Calculated properties

compound; symmetry; case; functional; result
RuKO₃; P2₁/m, #11; -; optPBE-vdW; "electronic DOS in a window of about ±0.2 eV centered on the Fermi energy 0.605 states/eV per atom; spin polarisation in the vicinity of the Fermi level 52.76 %; largest on-site spin moment 0.581 μ_B"
Sn₂Pd; Fm3̄m, #225; -; DFT-r2SCAN; "mass per unit volume 8.390 g/cm³; ⟨dNN⟩ 2.806 Å; length of lattice vector a 6.481 Å; Sn-site bond length averaged over the 4 nearest neighbours 2.806 Å"
GaMnSi; I4/mmm, #139; -1% biaxial strain in the (001) plane; SG4; volume 13.0 Å³ per atom
V₃NbC₄; Pm3̄m, #221; -; DFT-HSE06; ΔHf -0.51 eV/atom